DFT results

formula	space group	case	method	remark	result
H⁺ fragment ion production via e⁻ + TaHF$_{3}$ → TaF$_{3}$ + H⁺ + 2e⁻ in the gas phase	-	-	r2SCAN-D4//ωB97X-D3(BJ)	not checked against measurements	thermochemical threshold at 0 K 16.37 eV
Zr(NEtMe)4 adsorbed on bare Ru(0001)	-	intact molecule, surface coverage 0.63 nm^-2	vdW-DF2	-	shortest bond from adsorbate Zr to surface Ru 3.01 Å
am-InGaZnO$_{4}$	-	Zn atom (bonded to 5 O; 3.72 Å from the defect) at an O vacancy holding one H (charge -1; as H on metal; the missing O was bonded to 3 In and 1 Ga; nearest metals Ga at 1.5 Å, Zn at 1.9 Å, Ga at 2.2 Å, Zn at 3.2 Å and Ga at 3.3 Å)	DFT (r2SCAN)	such values missed their lab check; a learned potential made the glass; metals trap two of the electrons, and in HSE06 such forms are almost never as stable as charge +1	⁶⁷Zn quadrupolar coupling constant C_Q -4.3 MHz; EFG asymmetry parameter η 0.89
the aqueous conversion of [Fe(NH3)5(H2O)]³⁺ (octahedral, doublet) to [Fe(NH3)5(H2O)]³⁺ (octahedral, sextet)	-	-	LC-ωPBE-D3(BJ)/SMD//B3LYP-D4 with no outer waters	not checked against measurements	standard free energy change ΔG° at 25 °C 7.3 kJ/mol
reaction WCp2* + O* → W(cyclo[CCHCHCHCH])(Cp)* + OH* on W(110)	-	-	optB88-vdW//rev-vdW-DF2	this method puts whole depositions too far uphill	reaction energy with each species adsorbed separately 0.48 eV
dissociative electron ionisation of an isolated SiCl$_{2}$(NH$_{2}$)$_{2}$ molecule into SiCl$_{2}$(NH$_{2}$)⁺, neutral NH$_{2}$ and 2 outgoing electrons	-	-	PBE0-D3(BJ)//ωB97X-D3(BJ)	not checked against measurements	thermochemical threshold at 0 K 11.64 eV
amorphous In-Ga-Zn oxide (In:Ga:Zn = 4:1:1)	-	H atom (of a hydroxyl; nearest O at 0.984 and 1.95 Å; its O has In at 2.12 Å (which has 6 O), In at 2.20 Å (6 O), In at 2.38 Å (6 O)) at interstitial H (charge +1; as a hydroxyl; nearest metals In at 2.7 Å, In at 2.7 Å, In at 2.8 Å, In at 3.0 Å and In at 3.1 Å)	DFT (r2SCAN)	such values missed their lab check, which had only other elements; a learned potential made the glass; the structure isn't a minimum in HSE06; includes a lasting rearrangement of the glass	nuclear quadrupole coupling constant C_Q of ²H 0.236 MHz; EFG asymmetry parameter η 0.03
I loss from adsorbed Mo(NH$_{2}$)I$_{2}$ to give Mo(NH$_{2}$)I* and I* on β-Mo$_{2}$N(001) with Mo/N termination	-	-	RPBE//rev-vdW-DF2	this method puts whole depositions too far uphill; the program warned about an electronic state	reaction energy with each species adsorbed separately -0.55 eV
the gas-phase dissociative ionization e⁻ + BH2(OMe) → BH2⁺ + OCH3 + 2 e⁻	-	-	r2SCAN-D4//ωB97X-D3(BJ)	not checked against measurements	thermochemical threshold at 0 K 14.22 eV
GeH + Br⁻ channel of DEA to gaseous GeHBr	-	-	CCSD(T)//ωB97X-D3(BJ)	not checked against measurements	thermochemical threshold at 0 K 0.13 eV
alpha-Al2O3	R-3c	F on O's site next to a vacancy of Al, charge 0, spin 1, about C1 symmetry, nucleus: Al with 6 O at 1.82 to 1.98 Å, 1.93 Å from the atom with the most spin	hybrid DFT (HSE06)	-	quadrupole coupling constant C$_{Q}$(²⁷Al) 3.18 MHz; EFG asymmetry parameter η 0.70; spin-up minus spin-down electron count in the atom's Voronoi cell -0.006 electrons; s contribution to the site's PAW-sphere spin magnetisation -0.003 electrons; atomic p spin population ρ$_{p}$ (PAW sphere) -0.004 electrons; N$_{d}$↑ − N$_{d}$↓ in the atom's PAW sphere -0.001 electrons
2×1 reconstruction of Si(100) with one OH and one H coadsorbed on each dimer and OH at the same end of every dimer in a row	-	MoO2Cl2 adsorbed on a full inhibitor layer of (dimethylamino)trimethylsilane (bound by SiMe3(NMe2) + H* → SiC3H9* + C2H7N; 3.4 per nm²), less one molecule per cell,, 1.18 nm² periodic slab model	transition-state theory on r2SCAN+rVV10	not checked against measurements; with estimated vibrations	Arrhenius E$_{a}$ for molecular desorption at 400 °C 0.80 eV; log10 of the frequency factor for molecular desorption in s⁻¹ at 400 °C 18.1; lg(k$_{des}$/s⁻¹), molecular desorption, T = 250 °C 10.3; lg(k$_{des}$/s⁻¹), molecular desorption, T = 400 °C 12.0; lg(k$_{des}$/s⁻¹), molecular desorption, T = 550 °C 13.1
the first transition state in the aqueous cleavage of the Al-O bond of Al(OH)2(H2O)-OSi(OH)3 (a cluster model of a silicate of Al) by acetic acid	-	3 further explicit waters, etchant at 1 mol/L, a path on which the metal first binds the new group; at this point: Al-O forms	ωB97M-V/SMD//B3LYP-D4	-	Al–O(leaving group) Wiberg bond index 0.58; IAO partial charge of the central Al 1.52 e; IAO-derived partial atomic charge on the O being displaced -1.07 e; Wiberg bond order (WBO) of the forming aluminum–oxygen bond 0.12
Cu(111) with Mo in a quarter of its top layer	-	-	r2SCAN+rVV10	the added element's arrangement is assumed	electron work function 4.75 eV
gas-phase dissociative ionization e⁻ + GeEt → Ge + C2H5⁺ + 2 e⁻	-	-	B2GP-PLYP-D3(BJ)//ωB97X-D3(BJ)	not checked against measurements; an atom's spin-orbit lowering may be too small	thermochemical threshold at 0 K 10.51 eV
single Al atom on freestanding 1T-ZrS$_{2}$ monolayer with one S vacancy in the top S layer	-	-	rev-vdW-DF2 on r2SCAN+rVV10 geometries	not checked against measurements	top-to-bottom penetration barrier (E$_{b}$) from the as-landed adsorbed state 1.71 eV; penetration barrier from below, relative to the landing site 1.57 eV
gaseous Si(CF3)Cl3	-	name: trichloro(trifluoromethyl)silane	ωB97X-D3(BJ)	-	zero-point energy E$_{ZP}$ 0.552 eV; lowest harmonic frequency 43 cm-1; highest harmonic frequency ω$_{max}$ 1246 cm-1
reaction [Ga(H$_{2}$O)$_{6}$]³⁺ + C$_{2}$O$_{4}$²⁻ ⇌ [Ga(C$_{2}$O$_{4}$)(H$_{2}$O)$_{4}$]⁺ + 2 H$_{2}$O in aqueous solution	-	ligand, in any protonation state: oxalate	r2SCAN-D4/SMD//B3LYP-D4 with 12 explicit outer waters	the same calculation in ωB97M-V/SMD missed its lab check; the method's mean absolute error on like measurements is 1.9 log units	base-10 logarithm of the binding constant K at 25 °C 11.9
one Nb atom on free-standing monolayer h-BN with an isolated B vacancy, rim-substituted by 3 O atoms	-	-	RPBE on r2SCAN+rVV10 geometries	the same calculation in r2SCAN+rVV10 missed its lab check	−ΔE$_{ads}$ at the most stable site, relative to the free atom 1.09 eV; relative energy of the permeation transition state (reference: isolated atom) 0.63 eV; ΔE$_{min}$ (ref. adatom on pristine sheet) -0.63 eV; transition-state energy of through-layer migration, adatom on the pristine layer as reference 1.10 eV
a free-standing (111) film of 3 cation layers cut from polar orthorhombic (Pca21) HfO2	-	polar axis c, with 4 H2O taken up on each face per 45 Å² cell	LDA on r2SCAN+rVV10 geometries	the same calculation in r2SCAN+rVV10 missed its lab check; includes the effect of the field from its faces' net charge	mean H$_{2}$O uptake energy per molecule, relative to the adsorbate-free film (negative if downhill) -1.581 eV
indium zinc oxide (amorphous, 5 In per 1 Zn)	-	Zn atom (bonded to 4 O at 1.95 to 2.13 Å), defect-free, melt-quenched sample 1	DFT (r2SCAN)	such values missed their lab check; a learned potential made the glass	⁶⁷Zn quadrupolar coupling constant C_Q 20.0 MHz; EFG asymmetry parameter η 0.83
a-In–Ga–Zn–O with cation ratio In:Ga:Zn = 2:1:1	-	O atom (bonded to 3 In and 1 Ga; 2.86 Å from the defect) at an O vacancy (charge 0; the missing O was bonded to 1 In, 1 Ga and 1 Zn; nearest metals Ga at 1.5 Å, In at 1.9 Å, Zn at 2.5 Å, Ga at 3.4 Å and Zn at 3.5 Å)	DFT (r2SCAN)	such values missed their lab check; a learned potential made the glass	¹⁷O quadrupolar coupling constant C_Q 2.07 MHz; EFG asymmetry parameter η 0.84
the reactant complex of the gas-phase oxidative addition Ni(CO)3 + HI → NiHI(CO)3	-	singlet	ωB97M-V//ωB97X-D3(BJ) (ωB97X-V for some structures)	not checked against measurements	ΔH_298 with respect to the isolated reactants -24.9 kJ/mol
parallel bilayer of boron phosphide on WS2 in AbA Ca stacking	-	stacking notation starts at the bottom, capitals mark anions, common in-plane lattice imposed on the layers	HSE06 on r2SCAN+rVV10 geometries	not checked against measurements	vacuum-aligned VBM at K (upper-side vacuum) -5.430 eV; fraction of the VBM state localized on layer 1 from the bottom 6 %; fraction of the VBM state localized on layer 2 from the bottom 94 %; conduction band minimum at K relative to the top vacuum level -4.088 eV; fraction of the CBM state localized on layer 1 from the bottom 4 %; fraction of the CBM state localized on layer 2 from the bottom 96 %
(001)-oriented SrIrO$_{3}$/P4mm-PbZr$_{0.5}$Ti$_{0.5}$O$_{3}$/SrIrO$_{3}$ heterostructure with SrO-terminated electrodes under short-circuit boundary conditions	-	17 cation planes thick, ending in (Zr,Ti)O2, ordered alloy, cubic perovskite SrIrO3 strained to fit the film, abrupt single-domain model	LDA on r2SCAN+rVV10 geometries	the same calculation in r2SCAN+rVV10 missed its lab check; sensitive to spin; a band edge is near the Fermi level in r2SCAN+rVV10, so carriers may spill into the film; includes any change in the interface's bonding	n-type SBH difference between polarization states (away from minus toward the electrode) 1.92 eV
Au at an W site in a-WN	-	site-averaged	DFT (r2SCAN)	not checked against measurements; a learned potential made the glass; only 2 sites gave a value; sites were chosen for an easy hop of the host's atom	hopping barrier to a neighbouring vacant W site 0.45 eV
bare Cu(111) versus β-Si$_{3}$N$_{4}$(0001) with 6.0 OH and 6.0 NH per nm²	-	initial uptake of methoxo(methyl)bis(methylcyclopentadienyl)hafnium with no inhibitor, at 10 Pa precursor	transition-state theory on rev-vdW-DF2//r2SCAN+rVV10 (no better than guessing on published processes)	this method missed its lab check on sticking probabilities; first steps on ideal surfaces, not a film's selectivity; the limits are for a further step that takes 1 s or no time; the slab has a lower form; this approach missed its lab check on selectivity; uptake on Cu(111) may be too high; uptake on hydroxylated Si3N4 may be too low	lower bound on log10 of the Cu(111):hydroxylated Si$_{3}$N$_{4}$ uptake-rate ratio at 150 °C -7.8; lower bound on log10 of the Cu(111):hydroxylated Si$_{3}$N$_{4}$ uptake-rate ratio at 250 °C -6.7; lower bound on log10 of the Cu(111):hydroxylated Si$_{3}$N$_{4}$ uptake-rate ratio at 350 °C -5.8; log₁₀ of uptake rate on Cu(111) over hydroxylated Si$_{3}$N$_{4}$ (upper limit, 150 °C) 0.5; log₁₀ of uptake rate on Cu(111) over hydroxylated Si$_{3}$N$_{4}$ (upper limit, 250 °C) 0.0; log₁₀ of uptake rate on Cu(111) over hydroxylated Si$_{3}$N$_{4}$ (upper limit, 350 °C) -0.2
amorphous In-Ga-Zn oxide (In:Ga:Zn = 1:4:1)	-	Ga atom (bonded to 4 O; 2.83 Å from the defect) at interstitial H (charge +1; as a hydroxyl; nearest metals Ga at 2.5 Å, Ga at 2.5 Å, Ga at 2.7 Å, Ga at 2.7 Å and Ga at 2.8 Å)	DFT (r2SCAN)	such values missed their lab check; a learned potential made the glass	C_Q (e²qQ/h) of ⁷¹Ga 20.4 MHz; EFG asymmetry parameter η 0.52
As-substituted 3C-SiC (F-43m) at a doping level of 1.5×10²¹ atoms/cm³ (3.12% of Si lattice positions)	-	neutral dopants in a periodic supercell, undoped r2SCAN lattice parameters, without SOC	HSE06 on r2SCAN geometries	this method missed its lab check	theoretical carrier-induced bandgap shift at matched electron density (undoped host, uniform neutralising background) -0.052 eV; optical effective mass of the undoped host with the same number of electrons added in a jellium background 0.358 m0; bare plasma energy of the jellium-doped host at the same electron density 2.41 eV
reaction cyclo[CH(SiI3)CHCHCHCH]* → cyclo[CH(SiI2)CHCHCHCH]* + I* on Si-terminated C49-TiSi2(021) (axes a < c < b)	-	-	RPBE//rev-vdW-DF2	-	E$_{TS}$ − E(gas-phase reactant) 0.89 eV
a-In–Ga–Zn–O with cation ratio In:Ga:Zn = 5:1:6	-	Zn atom (bonded to 5 O at 1.93 to 2.29 Å), defect-free, melt-quenched sample 2	DFT (r2SCAN)	such values missed their lab check; a learned potential made the glass	⁶⁷Zn quadrupolar coupling constant C_Q 18.0 MHz; EFG asymmetry parameter η 0.45
HfF$_{4}$(100) carrying one additional HfF$_{4}$ formula unit	-	reaction Hf* + F* + Hacac(g) → Hf(acac)* + HF(g) at the added Hf atom (originally bonded to 6 F), in-plane supercell area: 1.52 nm2	rev-vdW-DF2//r2SCAN+rVV10	not checked against measurements	ligand-uptake reaction energy -0.96 eV